tetragonal Sr₂ZnO₂I₂ (I4/mmm, No. 139), nanosheet, 1-layer by HISS+SOC → ionization energy 6.67 eV